Formula, System, Method, Remark, Energy change on moving La from the middle of the film to the given site (negative if favorable) [eV per La]
unsupported 6-cation-layer Hf0.5Zr0.5O2 (001) slab cleaved from the monoclinic P21/c phase, "Hf and Zr in alternate planes, 2×1 cell, bare, doped with 2 La for Hf and 1 O vacancy per 53 Å² cell, dopants in the second cation layer at the face with the lower vacuum level before doping", LDA on r2SCAN+rVV10 geometries, the same calculation in r2SCAN+rVV10 missed its lab check; the doped film is only metastable, 0.086